Simulation summary

When Ge on N's site in wurtzite AlN (P63mc) (charge 0, spin 1/2, about C1 symmetry, nucleus: Al with 3 N at 1.85 to 1.89 Å and 1 Ge at 2.27 Å, 2.27 Å from the atom with the most spin) is calculated with r²SCAN on HSE06 geometries, the quadrupole coupling eQVzz/h of ²⁷Al is 4.85 MHz and the net spin on the atom (in its Voronoi cell) is 0.092 electrons. We ran DFT (LDA) on a 3-layer stack of WSe2 in AbA BcB CaC stacking (sites lettered from the bottom, anions in capitals, in an applied vertical field D/ε0, positive upward, atoms held fixed) (remark: not checked against measurements) and found that its out-of-plane electronic polarizability per area over ε0 (slope of the potential step against the field) is 16.87 Å. When an O atom (bonded to 5 In; 2.95 Å from the defect) at an O vacancy (charge 0; the missing O was bonded to 3 In; nearest metals In at 1.5 Å, In at 1.8 Å, In at 3.0 Å, In at 3.6 Å and In at 3.7 Å) in amorphous form of In2O3 is calculated with HSE06 on r²SCAN geometries (remark: such values missed their lab check; a learned potential made the glass), the quadrupole coupling C_Q of ¹⁷O is -1.17 MHz. When gaseous TiF4(NCMe) (name: (acetonitrile)tetrafluorotitanium) is calculated with ωB97X-D3(BJ), the zero-point energy is 1.553 eV. We ran DFT (PBEsol) on a random distribution of Al on the Mo sublattice of AlMo3 (Pm-3n, No. 223) (3.1 per 100 lattice sites, or 4% of the Mo sites) and found that its root-mean-square displacement of the atoms from their lattice sites is 0.02 Å and its largest principal strain against the perfect crystal at equal volume (in any cell, uncertain by up to 2 points) is 0.1 %. When the reaction Al(N(CH3)2)2(Me-amd)* → Al(N(CH3)2)(Me-amd)* + N(CH3)2* on Al/Co-terminated CoAl(110) (Me-amd: N,N'-dimethylacetamidinate) is calculated with RPBE//rev-vdW-DF2 (remark: this method puts whole depositions too far uphill), the reaction energy (each species adsorbed separately) is -1.11 eV. We ran HSE06-D3(BJ)//r²SCAN+rVV10 on the etch step (*Si)SiH2Cl + HCl(g) → *SiH + SiH2Cl2(g) (HCl breaking the last Si-Si back bond) on hydrogen-terminated silicon (111) with one Si-H bond per top-layer atom (1.15 nm² cell) (remark: its k-points omit Γ, so the gap may be too wide) and found that its calculated gap of the thin slab with its surface states (before the step) is 1.85 eV, its highest occupied level of the slab (before the step, relative to vacuum) is -5.50 eV, its lowest unoccupied level of the slab (before the step, relative to vacuum) is -3.65 eV, its calculated gap of the thin slab with its surface states (at the transition state) is 1.86 eV, its calculated gap of the thin slab with its surface states (after the step, with any gaseous product gone) is 1.85 eV and its highest occupied level of the slab (after the step, with any gaseous product gone, relative to vacuum) is -5.27 eV. When Hg3La (P6_3/mmc, No. 194) (r2SCAN structure) is calculated with LAK, the ballistic conductance per area (across the (0001) plane) is 0.490 ×10¹⁵ S/m², the ballistic conductance per area (across the (10-10) plane) is 0.482 ×10¹⁵ S/m², the ballistic conductance per area (across the (11-20) plane) is 0.489 ×10¹⁵ S/m² and the ballistic conductance per area (across the (10-11) plane) is 0.480 ×10¹⁵ S/m². When scission of surface-bound CH3C(C)CC(CH)CH3 into surface-bound CH3C(C)CH and CH3CC on Ru(10-11) is calculated with harmonic transition-state theory on rev-vdW-DF2 (remark: this method missed its lab check on barriers), the log10 of the forward rate constant in s⁻¹ (200 °C) is 5.6, the log10 of the forward rate constant in s⁻¹ (300 °C) is 7.0, the log10 of the forward rate constant in s⁻¹ (400 °C) is 7.9 and the log10 of the backward rate constant in s⁻¹ (300 °C, per site at unit coverages) is 0.7. When a C atom (in C2H6In; bonded to 3 H and In; one of 2 alike) of reacted InMe3 (split into C2H6In (on As) and CH3 (on Ga)) on clean (110) surface of GaAs (coverage 0.74 per nm²) is calculated with HSE06 ΔSCF on r²SCAN+rVV10 geometries (remark: not checked against measurements; other products may be lower), the core-level C 1s binding-energy shift (relative to C bonded to 3 H and In in gaseous InMe3) is -0.79 eV. We ran ωB97M-V/C-PCM//B3LYP-D4 on the aqueous oxidation of the Si-Si bond of Si(SiH3)(OH)2-SiH3 (a cluster model of silicon) by peracetic acid with HF (3 further explicit waters, etchant at 1 mol/L, its parts already together, multistep oxidation) (remark: this method missed its lab check; the change with temperature is unreliable) and found that its log10 of the Eyring rate per bond in s⁻¹ (80 °C, 1 mol/L of preassociated etchant) is -1.2. When moly disilicide (I4/mmm, No. 139) (C11b structure, in shear on (011) along [100], other stresses relaxed) is calculated with DFT (r2SCAN), the true shear stress (at 1.4% shear strain) is 2.87 GPa, the true shear stress (at 3.5% shear strain) is 7.13 GPa, the true shear stress (at 7% shear strain) is 13.9 GPa, the true shear stress (at 10.5% shear strain) is 20.1 GPa and the true shear stress (at 14% shear strain) is 25.2 GPa. Experimentally, RuSi (Pm-3m) has a = 2.909 Å (CsCl type). When CsCl-type ruthenium monosilicide is calculated with DFT (r2SCAN), the lattice constant a is 2.9137 Å. We ran DFT (PBEsol) on Pd on Al's site in θ-CuAl2 (I4/mcm) (remark: not checked against measurements) and found that its change in formation energy at a hydrostatic volume change of -1.5% is -33 meV, its change in formation energy at a hydrostatic volume change of +1.5% is 33 meV, its change in formation energy at -2% biaxial strain in the (001) plane is 41 meV, its change in formation energy at +2% biaxial strain in the (001) plane is -105 meV, its change in formation energy at -1% strain under uniaxial stress along [100] is 7 meV and its change in formation energy at +1% strain under uniaxial stress along [100] is -16 meV. When gaseous Ti(NMe2)2 is calculated with PBE0-D3(BJ), the energy of the broken-symmetry singlet relative to the triplet is 33.0 kJ/mol. We ran r²SCAN+rVV10 on Cl-covered Al(100) at a coverage of 18.9 Cl atoms/nm², starting from the clean surface (1.27 nm² cell) (remark: a rebuilt layer, which a real surface needn't reach) and found that its mean Bader charge before the modification (lifted surface Al bonded to 3 Cl of the added atoms) is 0.00 e, its mean length of the intact back bonds to Al before the modification (lifted surface Al bonded to 3 Cl of the added atoms) is 2.820 Å and its mean length of the intact back bonds to Al after the modification (lifted surface Al bonded to 3 Cl of the added atoms) is 2.984 Å.